{"formula": "hydrogen-terminated silicon (110) surface with one H atom on each topmost Si", "case": "reaction Si-H* + BCl3 → Si-BCl2* + HCl, 1.25 nm² cell, gas at 10 Pa", "xc": "transition-state theory on r2SCAN+rVV10", "remark": "this method missed its lab check on sticking probabilities; with estimated vibrations", "log10 of the prefactor of the reaction from the adsorbed state in s⁻¹ (250 °C)": 11.5, "log10 of the rate constant of the reaction from the adsorbed state in s⁻¹ (250 °C)": -6.6}
{"formula": "gaseous Ru(CO)4(PF3)", "case": "name: tetracarbonyl(trifluorophosphine)ruthenium", "xc": "binary-encounter-Bethe (BEB) theory on Hartree-Fock orbitals with an ωB97M-V threshold", "remark": "not checked against measurements; Hartree-Fock's electronic state may differ from DFT's", "total electron-impact ionization cross section at 10 eV [Å²]": 0.239, "total electron-impact ionization cross section at 12 eV [Å²]": 0.735, "total electron-impact ionization cross section at 15 eV [Å²]": 1.69, "total electron-impact ionization cross section at 20 eV [Å²]": 3.80, "total electron-impact ionization cross section at 30 eV [Å²]": 9.66, "total electron-impact ionization cross section at 50 eV [Å²]": 15.9}
{"formula": "gas-phase reaction TaBr5 → TaBr4 + Br", "xc": "PBE0-D3(BJ)", "bond dissociation enthalpy at 298 K [kJ/mol]": 274.0, "reaction entropy at 298 K and 1 bar [J/(mol K)]": 145}
{"formula": "gas-phase dissociative ionization e⁻ + GeMe(vinyl) → Ge(vinyl) + CH3⁺ + 2 e⁻", "xc": "ωB97M-V//ωB97X-D3(BJ)", "remark": "not checked against measurements", "thermochemical threshold energy at 0 K [eV]": 12.52}
{"formula": "antimony-doped R3m InGaZnO4 with a dopant concentration of 1.4×10²¹ cm⁻³ (11.1% of the zinc sites)", "case": "crystal with Ga and Zn in separate layers, periodic array of neutral dopants, at the undoped r2SCAN lattice, no spin-orbit coupling", "xc": "HSE06 on r2SCAN geometries", "remark": "not checked against measurements", "calculated band gap of the undoped host [eV]": 2.995}
{"formula": "hydroxyl-terminated α-Al2O3(0001) at a bridging OH coverage of 15.3 nm⁻²", "case": "In atom (bonded to 3 Cl, and to 2 O of the surface) of intact adsorbed InCl3, coverage 0.73 per nm²", "xc": "PBEsol ΔSCF on r2SCAN+rVV10 geometries", "remark": "not checked against measurements", "core-level In 3d5/2 binding-energy shift (relative to In bonded to 3 Cl in gaseous InCl3) [eV]": -3.96}
{"formula": "amorphous InGaZnO4 with a low mass density of 4.75 g cm⁻³", "case": "Ga atom (neighbours O at 1.81, 1.84 and 1.87 Å; H at 1.63 Å; nearest metal Zn at 3.03 Å; 1.63 Å from the defect) at an O vacancy holding one H (charge +1; as H on metal; the missing O was bonded to 2 In and 1 Ga; nearest metals Ga at 1.8 Å, In at 2.3 Å, In at 2.7 Å, Zn at 3.2 Å and In at 3.5 Å)", "xc": "r2SCAN ΔSCF", "remark": "not checked against measurements; a learned potential made the glass; without the cell's charged background, about 0.2 eV higher per unit of positive charge", "core-level Ga 2p binding-energy shift (relative to its element's mean in the defect-free film) [eV]": 0.45}
{"formula": "alpha-quartz SiO2", "sg": "P3221", "case": "pair made of a native oxygen interstitial and a native oxygen interstitial, charge 0, spin 1, about C1 symmetry, nucleus: O with 2 Si at 1.62 to 1.63 Å, 3.48 Å from the atom with the most spin", "xc": "HSE06", "net p spin on the atom (in its PAW sphere) [electrons]": 0.010}
{"formula": "WBr* + H* -> W* + HBr* on tungsten(110)", "xc": "RPBE//rev-vdW-DF2", "remark": "a lower minimum lies just before the saddle", "activation barrier from the separately adsorbed reactants [eV]": 2.77}
{"formula": "Langmuir–Hinshelwood reaction of TaNF3* with H* yielding TaNF2* and HF* on N-terminated epsilon-TaN(10-11)", "xc": "optB88-vdW//rev-vdW-DF2", "remark": "the same calculation in rev-vdW-DF2 missed its lab check; freeing the products takes more than this barrier; probably too high; only an estimate, as no saddle converged; a reactant or product has no intact minimum", "activation barrier from the separately adsorbed reactants [eV]": 2.61}
{"formula": "Langmuir–Hinshelwood step cyclo[C(CHCH)CHCHCHCH](a) + O(a) → cyclo[C(CHC)CHCHCHCH](a) + OH(a) over Ru(10-11)", "xc": "r2SCAN+rVV10//rev-vdW-DF2", "remark": "not checked against measurements", "reaction energy (each species adsorbed separately) [eV]": 0.13}
{"formula": "cubic BAs", "case": "B vacancy, charge -3, no free-carrier scattering, 1e20 defects/cm³", "xc": "PBEsol (partly with r2SCAN force constants) + T-matrix and Boltzmann transport", "remark": "the same calculation in r2SCAN missed its lab check on dopants that give free carriers; from a small supercell, whose images affect the defect strongly; a lower structure may have been missed; this charge state may not be the stable one", "mean phonon-defect scattering rate (1.5 THz) [ns⁻¹]": 0.86, "mean phonon-defect scattering rate (2 THz) [ns⁻¹]": 3.0, "mean phonon-defect scattering rate (3 THz) [ns⁻¹]": 25, "mean phonon-defect scattering rate (4 THz) [ns⁻¹]": 150, "mean phonon-defect scattering rate (6 THz) [ns⁻¹]": 83, "mean phonon-defect scattering rate (8 THz) [ns⁻¹]": 70}
{"formula": "the gas-phase dissociative electron attachment e⁻ + BiF → Bi⁻ + F", "xc": "B2GP-PLYP-D3(BJ)//ωB97X-D3(BJ)", "remark": "not checked against measurements", "thermochemical threshold energy at 0 K [eV]": 2.87}
{"formula": "(2×1)-reconstructed Si0.5Ge0.5(100) surface with one H bonded to each dimer atom and 3.3 HF per nm² added afterward", "case": "recoil ejection of SiF3 from the surface, kick along the outward normal to the group SiF3 as a whole, which has 1 Si-Ge bond to the surface and whose Si lies 1.40 Å below the highest atom, 1.22 nm² cell at 0 K", "xc": "r2SCAN molecular dynamics", "remark": "not checked against measurements; the threshold for a recoil of one of its atoms alone could be quite different", "threshold recoil energy [eV]": 4.40, "ratio of the threshold recoil energy to the frozen-atom removal energy": 1.46}
{"formula": "step MoO2F2* + H* → MoO2F* + HF* on Mo(110) with a preadsorbed H coverage of 10.7 nm⁻²", "case": "1.12 nm² cell", "xc": "RPBE//rev-vdW-DF2", "remark": "the barrier may be too high, as the path starts above the reactants' lowest state; only an estimate, as no saddle converged; the clean surface's value is doubtful", "energy of the transition state less that on the clean surface, both relative to the gas [eV]": 0.73}
{"formula": "reaction Ni(CH2CHCH2)(Cp)* → Ni(CH2CHCH2)* + (Cp)* on Al/Ni-terminated NiAl(110) precovered with 12.8 Al per nm²", "case": "0.94 nm² cell", "xc": "optB88-vdW//rev-vdW-DF2", "remark": "the same calculation in rev-vdW-DF2 missed its lab check on clean surfaces' barriers; the surface itself rearranges; DFT didn't follow the whole path", "reverse activation barrier from the separately adsorbed products [eV]": 2.70}
{"formula": "adsorbed NO layer on Sc/Si-terminated ScSi(010) (lattice constants c < a < b)", "case": "1.16 nm² cell", "xc": "r2SCAN+rVV10//rev-vdW-DF2", "remark": "not checked against measurements; the surface itself rearranges; lies above a mixture of thinner and denser layers in rev-vdW-DF2; the program warned about an electronic state", "mean adsorption energy per adsorbate (negative if bound) (5.2 per nm²) [eV]": -3.42}
{"formula": "cubic CoSi", "sg": "P213", "case": "palladium-for-cobalt substitution", "xc": "LAK + defect scattering theory", "remark": "not checked against measurements; only the initial slope, as a whole at.% may add far less; may not be converged with the cell's size", "residual resistivity in the dilute limit [μΩ cm per at.%]": 74.5}
{"formula": "splitting of the Si–Br bond in Si(SiH3)3–Br (a cluster mimicking Si after halogen-based etching) on reaction with HF under aqueous conditions", "case": "3 further explicit waters, etchant at 1 mol/L, associative path", "xc": "ωB97M-V/SMD//B3LYP-D4", "remark": "this method missed its lab check; the change with temperature is unreliable; rough, as its top isn't a saddle", "Gibbs energy barrier at 80 °C (largest rise from the reactants or any minimum reached first) [kJ/mol]": 46.3, "log10 of the Eyring rate per bond in s⁻¹ (80 °C, 1 mol/L of etchant)": 6.0}
{"formula": "a-In-Ga-O (cation ratio In:Ga = 3:1)", "case": "O atom (bonded to 2 In and 1 Ga; 3.37 Å from the defect) at an O vacancy holding one H (charge -1; as H on metal; the missing O was bonded to 1 In and 2 Ga; nearest metals Ga at 1.7 Å, Ga at 1.9 Å, In at 2.0 Å, In at 3.2 Å and Ga at 3.2 Å)", "xc": "r²SCAN", "remark": "such values missed their lab check; a learned potential made the glass; it may ionize in a larger cell; metals trap two of the electrons, and in HSE06 such forms are almost never as stable as charge +1", "quadrupole coupling C_Q of ¹⁷O [MHz]": 3.75, "field-gradient asymmetry η": 0.43}
{"formula": "the gas-phase dissociation SiF3(NEt2)⁻ → SiF3⁻ + NEt2", "xc": "ωB97M-V//ωB97X-D3(BJ)", "remark": "not checked against measurements; the ion is at best metastable; a dipole-bound anion wouldn't show in this basis", "dissociation energy at 0 K [eV]": 1.20}
{"formula": "antipolar orthorhombic (Pbca) HfO2 with Ca on 3.12% of the cation sites and compensating vacancies on 1.56% of the O sites", "case": "clamped to the polar phase's (111) plane at +3% biaxial strain, in its own lowest orientation, one quasi-random Hf31CaO63 cell", "xc": "r2SCAN+rVV10", "mean Bader charge of Ca [e]": 1.60, "mean Bader charge of Hf [e]": 2.73, "mean Bader charge of O [e]": -1.37}
{"formula": "In-Ga-Zn oxide (amorphous, 2:1:1 metal atomic ratio)", "case": "O atom (bonded to 2 In and 2 Zn; 2.83 Å from the defect) at interstitial H (charge -1; as a hydroxyl; nearest metals Ga at 2.3 Å, Zn at 2.5 Å, In at 2.7 Å, In at 2.8 Å and Zn at 2.8 Å)", "xc": "HSE06 on r2SCAN geometries", "remark": "such values missed their lab check; a learned potential made the glass; it may ionize in a larger cell; metals trap two of the electrons, and in HSE06 such forms are almost never as stable as charge +1; includes a lasting rearrangement of the glass", "quadrupole coupling C_Q of ¹⁷O [MHz]": -2.51}
{"formula": "monoclinic HfO2", "case": "pair made of nitrogen in an interstitial position and a titanium-for-hafnium substitution, charge +1, C1 symmetry, local vibrational mode: the only one", "xc": "r²SCAN", "remark": "its lab check passed, but had no case like this", "harmonic wavenumber [cm-1]": 911, "harmonic wavenumber (¹⁵N in place of ¹⁴N at the defect's N) [cm-1]": 895, "harmonic wavenumber (¹⁸O in place of ¹⁶O at an O 1.43 Å from the defect's N) [cm-1]": 897}
{"formula": "asymmetric high-angle Σ27 GB in fcc Cu (35.4°) with (1 -4 1) and (-11 -4 5) terminating planes and interstitial C", "case": "site ranked 59 of 65 from the most stable by a learned potential, 1.23 solute atoms per nm²", "xc": "r2SCAN + Landauer transport", "remark": "this method missed its lab check on pure metals' clean boundaries", "specific resistance added to the clean boundary's [fΩ m²]": 0.152, "specific resistance [fΩ m²]": 0.319, "mean electron reflection probability [%]": 26.5, "Landauer conductance per area [×10¹⁵ S/m²]": 0.8313}
{"formula": "Al(CH3)Cl2 adsorbed on the Al-terminated θ-CuAl2(001) surface", "xc": "detailed balance with unit sticking on optB88-vdW//rev-vdW-DF2", "remark": "the same calculation in rev-vdW-DF2 missed its lab check on binding energies", "log10 of the desorption rate constant in s⁻¹ (200 °C)": -0.7, "log10 of the desorption rate constant in s⁻¹ (300 °C)": 2.4, "log10 of the desorption rate constant in s⁻¹ (400 °C)": 4.5}
{"formula": "the reaction CO2* → CO* + O* on Al/Rh-terminated RhAl(110)", "xc": "RPBE//rev-vdW-DF2", "energy of the transition state relative to the gas-phase reactant [eV]": 0.69}
{"formula": "SiBr3I adsorbed on Si-terminated ZrSi2(021) (axes c < a < b)", "xc": "r2SCAN+rVV10//rev-vdW-DF2", "remark": "the same calculation in rev-vdW-DF2 missed its lab check on binding energies", "harmonic free energy of adsorption at 10 Pa (200 °C) [eV]": 0.64, "harmonic free energy of adsorption at 10 Pa (300 °C) [eV]": 0.90, "harmonic free energy of adsorption at 10 Pa (400 °C) [eV]": 1.16}
{"formula": "the aqueous equilibrium [Co(C2H3N3)(H2O)5]³⁺ ⇌ [Co(C2H3N3)(OH)(H2O)4]²⁺ + H⁺", "case": "ligand, in any protonation state: 1,2,4-triazole", "xc": "r2SCAN-D4/SMD//B3LYP-D4 with no outer waters and a literature proton hydration energy", "remark": "the same calculation in ωB97M-V/SMD missed its lab check; the method's mean absolute error on like measurements is 4.0 log units", "pKa at 25 °C": -5.5}
{"formula": "the gas-phase protolysis IrF6 + CH3OH → Ir(CH3O)F5 + HF", "xc": "PBE0-D3(BJ)//ωB97X-D3(BJ)", "remark": "the same calculation in ωB97M-V missed its lab check on activation energies; strong spin-orbit coupling is left out", "activation enthalpy at 298 K (from separated reactants, quartet path) [kJ/mol]": 101.7}
{"formula": "H-covered Si(001)-2×1, with one Sb atom in the nearest like top site that isn't bonded to the site", "case": "reaction H* + H* → H2(g) (recombinative desorption) at the two atoms of one dimer (Si-H and Si-H), no H on Sb, 2.36 nm² cell", "xc": "transition-state theory on RPBE//r2SCAN+rVV10", "remark": "r2SCAN+rVV10 missed its lab check on barriers", "log10 of the rate constant of crossing the barrier in s⁻¹ (400 °C)": -5.0, "log10 of the rate constant of crossing the barrier in s⁻¹ (600 °C)": -0.8, "log10 of the rate constant of crossing the barrier in s⁻¹ (800 °C)": 1.9, "log10 of the rate constant of crossing the barrier in s⁻¹ (1000 °C)": 3.7}
{"formula": "one Se atom on free-standing graphene with a single C vacancy", "xc": "rev-vdW-DF2 on r2SCAN+rVV10 geometries", "remark": "barely checked against measurements", "binding energy (at its deepest site, against the free atom, positive if bound) [eV]": 5.79}